| formula | case | functional | remark | min E_seg vs. substitutional solute in bulk Cu (E_seg < 0: segregation favored) [eV] |
|---|---|---|---|---|
| fcc Cu symmetric tilt Σ5 (310)/[001] GB with La solute | solute concentration at the boundary of 1 atom/0.81 nm² | DFT (r2SCAN) | this method missed its lab check | -2.64 |